DFT results

When bcc Mo Σ33 (33.6°) asymmetric grain boundary (-2 -13 5)/(-3 -3 2) with an O interstitial (ML-potential energy ranking 37 of 90 (1 = lowest energy), solute loading 0.72 atoms per nm²) is calculated with PBEsol + Landauer transport (remark: the same calculation in r2SCAN missed its lab check on pure metals' clean boundaries), the ΔγGB (specific resistance change from the clean GB) is 0.085 fΩ m², the area-specific resistance is 0.898 fΩ m², the electron reflection coefficient R (mean), (-2 -13 5) side incidence is 53.4 %, the electron reflection coefficient R (mean), (-3 -3 2) side incidence is 52.6 % and the Landauer conductance divided by cross-sectional area is 0.5900 ×10¹⁵ S/m².